DFT results

compound, space group, case, method, result
GaTaTe4, No. 10, "2D sheet, layer count 3", r2SCAN, work function Φ 5.04 eV
Ni3AgAl6, No. 164, -, MACE-MPA-0 (machine-learned potential), "c44 64.41 GPa; highest Γ-point phonon frequency of the simulation cell 409.2 cm-1; enthalpy of mixing ΔH_mix from the P-3m1 end members Ag2Al3 and Ni2Al3 33.19 meV atom⁻¹; VRH Poisson's ratio 0.266; polycrystalline P-wave velocity 6.633 km s⁻¹; speed of sound (shear waves, polycrystal) 3.744 km s⁻¹"
ordered Mg0.5Zn0.5O, No. 166, "Li on the Zn site (Li_Zn), sublattice concentration 1/8", MS2, cell spin magnetic moment 0.997 Bohr magnetons; max. atomic spin moment ms 0.131 Bohr magnetons
ScGaO3, No. 161, -, PBE0, calculated bandgap energy 6.43 eV
FeCo3 (11-20) surface, No. 187, 3.7-Å-thick slab, PBEsol, net magnetic moment μ 2.06 μB per atom
RbYCdAs2, Cmc21, -, PBE, directional harmonic mean hole mass ⟨1/mh*⟩⁻¹ 0.432 m0
delta-TiN (001) surface, -, 6.4-Å-thick slab, PBEsol, density of states within about 0.2 eV of the Fermi energy 0.410 states/eV per atom
ZrTa4C5, No. 166, "neutral vacant C site (Va_C) (site 3 of 3), 40-atom supercell", r2SCAN, average nearest-neighbor outward relaxation at the defect site 0.042 Å; greatest distance moved by any host atom 0.044 Å